Simulation summary

## MnIrCu2 (I4/mmm)
HSE06 results
average DOS within approximately ±0.2 eV of the Fermi level: 0.421 states/eV per atom
spin polarization around the Fermi energy: 2.81 %
highest spin moment of any atom: 4.284 Bohr magnetons

## Ti4Ni3 (P6/mmm)
PBEsol results
average DOS within approximately ±0.2 eV of the Fermi level: 0.990 states/eV per atom
Voigt–Reuss–Hill shear modulus: 84.93 GPa
Hill-averaged Young's modulus: 218.3 GPa
C11: 326.4 GPa
C12: 102.5 GPa
C13: 97.65 GPa

## Ba2Sb (I4/mmm)
HSE03 results
remark: doubtful
average DOS within approximately ±0.2 eV of the Fermi level: 0.447 states/eV per atom

## Ge9C (R3m), +1.6% uniaxial strain along [0001]
vdW-DF-cx results
average DOS within approximately ±0.2 eV of the Fermi level: 0.099 states/eV per atom
E_strained − E_unstrained: 2.454 meV atom⁻¹
stress along the uniaxial loading direction (positive for tension): 2.261 GPa

## Pd2Pt2Al (C2/m), on the lattice of Ni2Pt2Al
PBEsol results
average DOS within approximately ±0.2 eV of the Fermi level: 0.738 states/eV per atom

## Cr5Pb (Cmmm), on the lattice of V5Pb
LDA results
remark: doubtful
average DOS within approximately ±0.2 eV of the Fermi level: 0.940 states/eV per atom
spin polarization around the Fermi energy: -46.93 %
highest spin moment of any atom: 1.586 Bohr magnetons

## MgAg2Cu (I4/mmm)
r2SCAN+SOC results
average DOS within approximately ±0.2 eV of the Fermi level: 0.282 states/eV per atom
average v_F: 12.63 10⁵ m/s

## Mg2IrAl3 (R-3m)
HSE06 results
average DOS within approximately ±0.2 eV of the Fermi level: 0.289 states/eV per atom

## Mg2Ag6B (Fm-3m)
LDA results
average DOS within approximately ±0.2 eV of the Fermi level: 0.245 states/eV per atom

## Ge2SiC (P3m1)
PBEsol results
average DOS within approximately ±0.2 eV of the Fermi level: 0.204 states/eV per atom

## Ta2Nb2CN3 (Pmm2)
LDA results
average DOS within approximately ±0.2 eV of the Fermi level: 0.415 states/eV per atom

## V5Al (Cmmm)
HSE06 results
average DOS within approximately ±0.2 eV of the Fermi level: 0.569 states/eV per atom
Voigt–Reuss–Hill shear modulus: 71.89 GPa
Hill-averaged Young's modulus: 191.1 GPa
VRH Poisson's ratio: 0.329
polycrystalline P-wave velocity: 6.966 km s⁻¹
transverse sound velocity v_t of the polycrystalline aggregate: 3.518 km s⁻¹

## molybdenum, -1.6% biaxial strain in the (110) plane
HSE06 results
average DOS within approximately ±0.2 eV of the Fermi level: 0.446 states/eV per atom
average v_F: 9.811 10⁵ m/s

## Sc4Zn3Ga (R-3m)
LDA results
average DOS within approximately ±0.2 eV of the Fermi level: 0.878 states/eV per atom

## CaPdCuGa2 (I-4m2)
r2SCAN-L results
average DOS within approximately ±0.2 eV of the Fermi level: 0.443 states/eV per atom

## LiO8 (Cm), at 1.5 GPa
rev-vdW-DF2 results
average DOS within approximately ±0.2 eV of the Fermi level: 0.296 states/eV per atom